Computed values

Within r2SCAN ΔSCF on r2SCAN+rVV10 geometries, a C atom (bonded to 2 O) of intact adsorbed CO2 on fluorinated m-HfO$_{2}$(001) with 7.6 bridging F/nm² (coverage = 0.95/nm2) (remark: not checked against measurements; one of several forms of this termination; the surface is metastable, as it has a lower form; less sure, as electrons probably drifted into a level that the hole pulls down) is found to have a core-level C 1s binding-energy shift (relative to C bonded to 2 O in gaseous CO2) of -0.44 eV and a final-state (screening) part of the C 1s shift (relative to C bonded to 2 O in gaseous CO2) of -1.77 eV. A C atom (in C10H10O3Sc; bonded to H and 2 C; C-C 1.35 to 1.47 Å) of the adsorbed product of the step O-Sc(C5H5)2* + O3 → O-Sc(C5H5)(C5H5O3)* (earlier: ScCp3 binds at O-H and loses Cp as CpH) on SiO$_{2}$(101) (α-cristobalite, single SiOH: 4.9 nm⁻²) (coverage = 0.61/nm2) was studied in PBEsol ΔSCF on r2SCAN+rVV10 geometries (remark: not checked against measurements; the product may have lower forms), where its core-level C 1s binding-energy shift (relative to C bonded to H, 2 C and Sc in gaseous ScCp3) equals 0.19 eV. A C atom (in C6H16NSi; bonded to 3 H and C; one of 4 alike) of the adsorbed product of the step SiH3* → SiH2* + H* (earlier: SiH3(NiPr2) dissociates at its bond to NiPr2) on pristine α-Al$_{2}$O$_{3}$(0001) (coverage = 0.73/nm2) was studied in PBEsol ΔSCF on r2SCAN+rVV10 geometries (remark: not checked against measurements; the product may have lower forms), where its core-level C 1s binding-energy shift (relative to C bonded to 3 H and C in gaseous SiH3(NiPr2)) equals -1.20 eV.